First-principles data

Formula & Space group & System & Method & Result \\
\hline
cerium tantalate & I4$_1$/a & - & r²SCAN+U & energy above the convex hull 17 meV per atom; mass per unit volume 7.70 g/cm3 \\
Na$_6$MnO$_4$ & P6$_3$mc & - & r²SCAN+U & paramagnetic Curie–Weiss temperature -2.1 K \\
CaNi2Ir3 & P6/mmm & 193Ir Mössbauer spectrum & DFT (r2SCAN) & iridium isomer shift referenced to metallic iridium 1.50 mm/s \\
CaCrOsP$_2$ & I$\bar{4}$m2 & - & DFT (r2SCAN) & volume 16.1 A^3/atom \\